DFT results

a Mo vacancy near the amorphous HfO₂/monolayer MoS₂ interface (z = 3.1 Å into the ML MoS₂ from interface 2, site with 6 S nearest neighbours) was studied in r2SCAN+rVV10 (remark: one site in one model; the carrier is trapped on other atoms nearby; not converged with the cell's size; a broken-symmetry spin state; the same calculation in HSE06 missed its lab check), where its U_eff = E(q+1) + E(q−1) − 2E(q) at q = +2 equals 0.38 eV and its U_eff = E(q+1) + E(q−1) − 2E(q) at q = +1 equals 0.09 eV.
Within HSE, oxygen vacancy near the a-ZrO₂/a-Al₂O₃ interface (3.2 Å deep in the a-ZrO₂ layer measured from interface 1, bonded to 3 Zr) (remark: one site in one model; a lower structure may be missing; this method missed its lab check) is found to have a U_eff = E(q+1) + E(q−1) − 2E(q) at q = +1 of -0.11 eV.
N on O's site near the interface of amorphous HfO2 on amorphous InGa3Zn2O8 (1.5 Å into the amorphous InGa3Zn2O8 from interface 1, at a site bonded to 2 Ga + 1 Hf) was studied in HISS (remark: one site in one model; a nearby site is lower; a lower state of another sort isn't counted; includes a wider rearrangement of the stack; not converged with the cell's size; an unsure charge correction; its depth differs with its charge; the same calculation in HSE06 missed its lab check), where its U_eff = E(q+1) + E(q−1) − 2E(q) at q = +4 equals 0.06 eV and its U_eff = E(q+1) + E(q−1) − 2E(q) at q = +3 equals 0.14 eV.
Within HSE, a Ga vacancy near the interface of SiO₂ on polar GaN (d = 1.2 Å from interface 2 into GaN, (0001̄) N-face of GaN abutting SiO₂, NN: 4 N) (remark: one site in one model; the defect moves or rebonds away from this site; not converged with the cell's size; an unsure charge correction; this method missed its lab check) is found to have a U_eff = E(q+1) + E(q−1) − 2E(q) at q = -2 of 0.21 eV.